First-principles data

* AuAl2 (Fm-3m), Mo migration by the vacancy mechanism, on Al's site, paired with a vacancy of Al: PBEsol on r2SCAN geometries (remark: not checked against measurements; activation energies built on it missed their lab check) peak energy of the highest impurity–vacancy exchange step, measured from the most strongly bound impurity–vacancy pair 2.42 eV